DFT results

a 4-atom Fe cluster on Cu(111), lowest heaped or upright form by r²SCAN+rVV10 -> shortest Fe-Fe distance within the cluster 2.33 Å, shortest distance to a surface Cu atom 2.47 Å, net Bader charge on the cluster 0.74 e, net Hirshfeld spin moment on the cluster 13.0 μB, adhesion energy against the free cluster frozen in this shape (positive if bound) 6.30 eV
clean W-terminated WC(0001) surface with an adsorbed Fe_5 cluster, energetically preferred flat adsorption geometry by r²SCAN+rVV10 -> shortest Fe-Fe distance within the cluster 2.62 Å, shortest distance to a surface W atom 2.46 Å, net Bader charge on the cluster -0.42 e, net Hirshfeld spin moment on the cluster 14.6 μB, adhesion energy against the free cluster frozen in this shape (positive if bound) 15.25 eV
Fe_5 cluster adsorbed on Pt(111), lowest-energy non-flat-lying structure by r²SCAN+rVV10 (remark: includes a change of the slab's own moment) -> shortest Fe-Fe distance within the cluster 2.41 Å, shortest distance to a surface Pt atom 2.44 Å, net Bader charge on the cluster 2.30 e, net Hirshfeld spin moment on the cluster 17.2 μB, adhesion energy against the free cluster frozen in this shape (positive if bound) 13.12 eV
a 3-atom Fe cluster on monolayer 1T-SnS2, lowest form found, including any reaction with the surface by r²SCAN+rVV10 (remark: an atom lies within the surface; it reacts with the surface, and a lower structure may well be missing) -> shortest Fe-Fe distance within the cluster 2.45 Å, shortest distance to a surface S atom 2.22 Å, net Bader charge on the cluster 1.99 e, net Hirshfeld spin moment on the cluster 0.0 μB, adhesion energy against the free cluster frozen in this shape (positive if bound) 9.81 eV